According to PBEsol on HSE06 geometries, a zirconium–nitrogen defect pair (Zr(Hf)–N(O)) in monoclinic hafnium(IV) oxide (charge +2, spin 1/2, on the O site with 3 Hf at a mean 2.08 Å, about C1 symmetry, nucleus: Hf with 6 O at 2.05 to 2.23 Å and 1 N at 2.24 Å, 2.24 Å from the atom with the most spin) has a Voronoi spin population of the atom of -0.003 electrons.